Computed values

- SnPt2S6 (No. 12), nanosheet, 2 layers: HSE06@PBE electron affinity 4.57 eV
- beta-Si3N4, (0001) face, 4.4 Å film: MS2 theoretical band gap 1.48 eV [experiment: bulk Si3N4 (amorphous): band gap = 5.0 eV (stoichiometric)]
- CrWMo2O12 (No. 1): PET-OMat-S (machine-learned potential) shear modulus (Hill average) 36.84 GPa, Young's modulus (Hill average) 93.05 GPa, highest zone-centre vibration of the computed cell 939.6 cm⁻¹
- Sb2SeSI2 (No. 31): PBEsol (remark: doubtful: the cell and its end members may not have kept one structure) energy of mixing from SbSI and SbSeI in the P21/m structure 1.735 meV/atom
- In3Ga2P2As3 (R3m), (11-20) surface, 6.2 Å film: PET-OMat-S (machine-learned potential) surface energy 0.52 J/m2
- WTaSi4 (No. 65), (100) face, 6.9 Å film: PBE density of states within about 0.2 eV of the Fermi level 0.723 states/eV per atom
- W2CoIr3 (No. 166): PBEsol (remark: not the ground state) volume 14.3 Å³/atom
- In2SbGa6Al3P12 (C2): rev-vdW-DF2 (remark: doubtful: it includes the strain energy of another functional's geometry) energy of mixing from InGa2AlP4 and SbGa2AlP4 in the Amm2 structure 14.85 meV/atom
- GePb2SiC3Sn (No. 25): PBEsol density of states within about 0.4 eV of the Fermi level 0.079 states/eV per atom, energy of mixing from GeSi3C3Sn and GePb3C3Sn in the Pmm2 structure 67.29 meV/atom
- TaNbSe8 (P422): r2SCAN (remark: doubtful: it includes the strain energy of another functional's geometry) energy of mixing from TaSe4 and NbSe4 in the P4/mcc structure -0.807 meV/atom
- Ag2ReTcO8 (I-4): HSEsol (remark: doubtful: it includes the strain energy of another functional's geometry) energy of mixing from AgTcO4 and AgReO4 in the I41/a structure -0.048 meV/atom
- WVS4 (No. 187), Br substituting for S (Br_S) (next to 3 V), 25% Br: r2SCAN (remark: doubtful: the average over energy may be far from the value at the Fermi level itself, and can even change the other way) density of states within about 0.4 eV of the Fermi level 0.083 states/eV per atom
- NaFeAs, slab model of the (100) surface, about 8 Å thick (on the ordered crystal's own axes), with Sn for the outermost As: r2SCAN magnetic moment 0.88 μB/atom
- PbVO3 (P4mm), neutral O vacancy (2-fold site), 30-atom cell, from the pure elements: PBEsol formation energy 4.40 eV
- Th2SeS5 (Pm), sheet, 1 layer: rVV10 (remark: doubtful) ionization potential 6.28 eV
- HfNbC2 (No. 187), (11-20) face, 4.8 Å film: SevenNet-l3i5 (machine-learned potential) surface energy 2.89 J/m2